Computed values

Q: What does ωB97M-V/C-PCM//B3LYP-D4 give for the aqueous cleavage of the Ge-N bond of GeF3-NHGe(OH)3 (a cluster model of the oxidised surface of a nitride of Ge) by water (3 further explicit waters, in pure water, associative path) (remark: this method missed its lab check; the change with temperature is unreliable)?
A: The log10 of the Eyring rate per bond in s⁻¹ (80 °C, in pure water) is 8.3 and the log10 of the Eyring rate per bond in s⁻¹ (160 °C, in pure water) is 7.6.

Q: What does PBEsol on HSE06 geometries give for Al on Hf's site next to Ta on Hf's site in monoclinic HfO2 in P21/c (charge -1, spin 1/2, about C1 symmetry, nucleus: Al with 6 O at 1.85 to 2.10 Å, part of the defect, 3.76 Å from the atom with the most spin) (remark: the isotropic part lacks core polarization)?
A: The isotropic ²⁷Al hyperfine coupling a is 4.05 MHz and the axial ²⁷Al hyperfine coupling b (A∥ = a + 2b) is 0.44 MHz.

Q: What does r2SCAN+rVV10 give for m-phase HfO₂ (P21/c), Ca dopant at 3.12% of cation sites, O vacancies at 1.56% (charge-compensating) and 1.56% (uncompensated) of O sites (fully relaxed Hf₃₁CaO₆₂ supercell, one special quasi-random structure) (remark: not checked against measurements)?
A: The mean static permittivity (at fixed strain) is 17.2, the mean optical permittivity is 4.69, the lowest principal static permittivity (at fixed strain) is 14.3, the middle principal static permittivity (at fixed strain) is 18.0 and the highest principal static permittivity (at fixed strain) is 19.3.

Q: What does hybrid DFT (HSE06) give for substitutional Ti on the Ga site complexed with substitutional Zn on the Ga site in β-Ga₂O₃ (ground-state configuration in each charge state) (remark: the supercell may bias an open shell's anisotropy; a charge isn't stable at this strain; not checked against measurements)?
A: The change in formation energy at +2% biaxial strain in the (001) plane (charge -1, Fermi level at the valence band top) is -325 meV.

Task: estimate the rev-vdW-DF2 result for an adatom of oxygen on the (101̄0)-oriented ruthenium surface (weakest-bound O at 4.3 atoms/nm² (3/cell), most stable site, others still adsorbed).
Answer: largest displacement of a host atom (in the cell, from all its O atoms together) 0.14 Å and strain energy of the host lattice (in the cell, from all its O atoms together) 0.27 eV

Task: estimate the rev-vdW-DF2 result for the reaction Al(acac)(CH3)* → Al(CH3)* + acac* on Al/Cu-terminated η2-CuAl(001) (axes b < c < a) (acac: acetylacetonate) (remark: this method puts whole depositions too far uphill).
Answer: reaction energy (each species adsorbed separately) 1.27 eV

Q: What does hybrid DFT (HSE06) give for H_i near the interface of Al₀.₂₅Ga₀.₇₅As grown pseudomorphically on GaAs(001) (2.8 Å into the Al0.25Ga0.75As from interface 1, bonded to 1 As + 1 Ga at charge +1, bonded to 1 Al at charge -1) (remark: one site in one model)?
A: The net spin moment (charge state -1) is 0.00 μB, the length of the H atom's shortest bond, to Al (charge state -1) is 1.690 Å and the intrinsic atomic orbital (IAO) charge of the H atom (charge state -1) is -0.25 e.

Q: What does RPBE-D3//r2SCAN+rVV10 give for O₂ on amorphous Si₃N₄ with fluorine at 4.3 per nm² and NH at 4.3 per nm² (coverage 0.86 per nm², reacted: split into O (on N) and O (on Si), 1 O-O bond opened) (remark: not checked against measurements; one small patch, and a learned potential made the glass; the surface is metastable, as it has a lower form; other products may be lower)?
A: The reactive adsorption energy from the gas (negative if exothermic) is -0.06 eV.

Q: What does DD-r2SCAN give for substitutional Hf on the Al site complexed with an O vacancy defect in theta-Al₂O₃ (ground-state configuration in each charge state) (remark: not checked against measurements)?
A: The transition level above valence band (+1/0) is 5.62 eV, the pressure coefficient of the transition level's height above the valence band (+1/0) is -4 meV/GPa and the pressure coefficient of the transition level's depth below the conduction band (+1/0) is 49 meV/GPa.

Q: What does rev-vdW-DF2//r2SCAN+rVV10 give for the reaction NH3(g) + CH3* → NH2* + CH4(g) (exchange with a surface group; the molecule's H atom bonds to the surface group's C atom, and the rest of the molecule stays on the surface) at a surface Ga atom on otherwise clean Al₀.₂₅Ga₀.₇₅N(101̄0) surface (neighbouring N site occupied by H, cell area 1.29 nm²) (remark: not checked against measurements; a higher saddle may lie on the way; one random arrangement of the alloy; the barrier may be largely the molecule's release from another site; the saddle covers only a later part of the step; the saddle covers only part of the step)?
A: The reverse barrier (from the adsorbed products) is 0.55 eV.

Task: estimate the LAK on r2SCAN geometries result for a Zn atom (neighbours O at 1.88, 1.92, 2.10 and 2.11 Å; nearest metal Zn at 2.76 Å; 2.46 Å from the defect) at interstitial H (charge +1; as a hydroxyl; nearest metals Zn at 2.4 Å, Zn at 2.5 Å, Zn at 2.6 Å, Ga at 2.9 Å and Zn at 3.2 Å) in amorphous In-Ga-Zn oxide (In:Ga:Zn = 2:1:3) (remark: such values missed their lab check; a learned potential made the glass; includes a lasting rearrangement of the glass).
Answer: quadrupole coupling C_Q of ⁶⁷Zn -33.7 MHz and field-gradient asymmetry η 0.56

Task: estimate the HSE06-D3(BJ)//r2SCAN+rVV10 result for the ligand transfer F* + BBr3 → Br* + BFBr2, which hands Br to a top Ga atom (originally bonded to 5 F) on GaF₃(011̄2) at its fivefold site (surface unit cell of 2.01 nm²) (remark: r2SCAN+rVV10 missed its lab check on barriers; a lower path may exist; a more strongly bound state lies off this path; the saddle may be that of another motion).
Answer: overall barrier (largest rise from any state to a later one, desorption included) 0.33 eV

Q: What does PBE0-D3(BJ) on r2SCAN+rVV10 geometries give for one H2 molecule in amorphous Y2Si2O7 (at one cell's lowest site, centred 2.49 Å from the nearest atom of the undisturbed glass, closest contact H to O 2.18 Å) (remark: not checked against measurements; a learned potential made the glass)?
A: The solution energy (from the free gas, negative if bound) is -0.12 eV.

Task: estimate the r2SCAN with HSE06 band edges result for substitutional Te on the C site in B₄C in Cm (lattice site of multiplicity 2 and Wyckoff letter a, bonded to 6 B, bond lengths averaging 1.74 Å) (remark: a further charge may be stable).
Answer: highest stable charge 2 e and lowest stable charge -2 e

Task: estimate the rev-vdW-DF2//r2SCAN+rVV10 result for the reaction Cr(NMe2)* + F* + Ga(NMe2)3(g) → Cr(NMe2)2* + GaF(NMe2)2(g) at a top Cr atom (originally bonded to 5 F) on CrF3(01-12) at its fivefold site (1.27 nm² cell) (remark: not checked against measurements; a ligand is more a radical than an anion; a state may be metastable; another spin state is close in energy; electrons also move or pair; includes a change of distant moments; its electronic state is in doubt).
Answer: reaction energy of the ligand's uptake 0.10 eV

Q: What does PBEsol (partly with r2SCAN force constants) + T-matrix and Boltzmann transport give for substitutional Sr in Si (q = +1, spin 1/2, with off-center relaxation of Sr, phonon-electron scattering omitted) (remark: the same calculation in r2SCAN missed its lab check on dopants that give free carriers; leaves out scattering by the defect's spin or reorientation; rough, as it's largely extrapolated to long waves; rough, as its spin state depends on the k-points; rough, as an atom is too loosely held to be harmonic; rough, as it relaxed to another structure than r2SCAN's; that move may be an artifact of one k-point; sensitive to a small gap between the defect's levels)?
A: The lattice thermal conductivity at 300 K (1e21 defects/cm³) is 7.00 W/(m K).

Task: estimate the binary-encounter-Bethe (BEB) theory on G0W0 levels//ωB97X-D3(BJ) result for gaseous MoCl2(CO) (name: carbonyldichloromolybdenum) (remark: not checked against measurements; a ground state's spin is unsure).
Answer: total electron-impact ionization cross section at 10 eV 0.180 Å², total electron-impact ionization cross section at 12 eV 0.784 Å², total electron-impact ionization cross section at 15 eV 3.01 Å², total electron-impact ionization cross section at 20 eV 6.48 Å², total electron-impact ionization cross section at 30 eV 11.2 Å² and total electron-impact ionization cross section at 50 eV 14.7 Å²

Q: What does HISS give for an unsaturated bond on a Ga atom bonded to three N atoms, close to the interface of SiO₂ on the polar faces of GaN (0.7 Å into the GaN from interface 1, the Ga face, (0001), of GaN against SiO2, total charge 0, reaction: Ga• + H2 → Ga-H + H) (remark: one path at one site in one model; an end point may not be fully relaxed; not checked against measurements)?
A: The reaction energy from separated reactants to separated products is 1.10 eV.

Q: What does optB88-vdW//rev-vdW-DF2 give for the reaction Ti(CH3)Cl3* → TiCl3* + CH3* on Al-terminated Al3Ti(110) precovered with 10.7 C per nm² (1.4 nm² cell) (remark: the same calculation in rev-vdW-DF2 missed its lab check on clean surfaces' barriers; the layer has a lower arrangement that the search missed; the surface itself rearranges; counts from the reactant's rearranged layer; the top may be too high, as its layer is in a higher form than the reactant's; may include a further rebuilding of the surface; any barrier to entering the layer is left out)?
A: The energy of the transition state relative to the gas-phase reactant is -3.42 eV.

Q: What does LAK with a full core hole on r2SCAN geometries give for the O atom (of those within 4 Å) whose 1s level changes most at an O vacancy (charge +2) in amorphous indium zinc oxide with an atomic In:Zn ratio of 1:3 (remark: such values missed their lab check; a learned potential made the glass; some sites include a lasting rearrangement of the glass)?
A: The shift of the onset of the O K-edge absorption (relative to the same atom without the defect, mean over the 8 sites where it's bonded to 2 In and 2 Zn) is -0.18 eV, the shift of the onset of the O K-edge absorption (relative to the same atom without the defect, mean over the 14 sites where it's bonded to 1 In and 3 Zn) is 0.03 eV, the shift of the onset of the O K-edge absorption (relative to the same atom without the defect, mean over the 8 sites where it's bonded to 4 Zn) is -0.36 eV, the shift of the centroid of the O K-edge absorption (relative to the same atom without the defect, mean over 34 sites) is -0.07 eV, the shift of the centroid of the O K-edge absorption (relative to the same atom without the defect, lowest of 34 sites) is -1.01 eV and the shift of the centroid of the O K-edge absorption (relative to the same atom without the defect, highest of 34 sites) is 0.56 eV.

Q: What does DFT (r2SCAN) give for vacancy-mediated Cd diffusion in Al₂Pt in Fm3̄m (Al-site substitutional–vacancy pair, vacancy also on the Al site)?
A: The Bader charge of Cd (at the transition state) is 0.37 e, the magnetic moment of Cd (at the transition state) is 0 μB, the relaxation volume (at the transition state) is 2.8 Å³, the shortest Cd-Pt distance (at the transition state) is 2.67 Å and the shortest Cd-Al distance (at the transition state) is 2.97 Å.

Task: estimate the harmonic transition-state theory on RPBE//rev-vdW-DF2 result for the elementary step SiH₂Cl₂* → SiH₂Cl* + Cl* on the Ni/Si-terminated NiSi(111) surface precovered by 1.9 Me-amd nm⁻² (1.54 nm² cell, Me-amd: N,N'-dimethylacetamidinate) (remark: an adsorbed state may be short-lived; the search may have missed a lower arrangement of the layer; getting through the layer probably has a higher barrier; an earlier saddle may be higher).
Answer: log10 of the forward rate constant in s⁻¹ (200 °C) 6.4, log10 of the forward rate constant in s⁻¹ (300 °C) 7.2 and log10 of the forward rate constant in s⁻¹ (400 °C) 7.8

Task: estimate the DFT-PBEsol result for the band of the Ga-O stretch of OH bonded to Ga (the higher in wavenumber of 2 such; one mode per cell) at the reacting site before the step O-H* + Si(OEt)4 → O-Si(OEt)3* + EtOH on OH-terminated amorphous InGaZnO₄ (6.9 OH nm⁻²) (1.2 nm² supercell) (remark: not checked against measurements; one small patch, and a learned potential made the glass; rough, from few k-points).
Answer: infrared intensity (per cell, summed over both in-plane directions) 79 km/mol

Task: estimate the HSE06 on r2SCAN geometries result for an In atom (bonded to 5 O; 3.27 Å from the defect) at interstitial H (charge -1; as H on metal; nearest metals Ga at 1.5 Å, Ga at 1.7 Å, Ga at 2.9 Å, In at 3.0 Å and In at 3.3 Å) in amorphous indium gallium oxide with an atomic In:Ga ratio of 1:1 (remark: such values missed their lab check, which had only other elements; a learned potential made the glass; usually not the lowest form at this charge; the sign means little, as η is near 1).
Answer: quadrupole coupling C_Q of ¹¹⁵In -208 MHz